Computed values

Formula  Space group  Case  Functional  Remark  Electronic DOS in a window of about ±0.4 eV centered on the Fermi energy [states/eV per atom]
Au4In3Sb  I4/mmm, tetragonal  neutral antisite Au on the Sb sublattice, 32-site supercell  r2SCAN  doubtful  0.357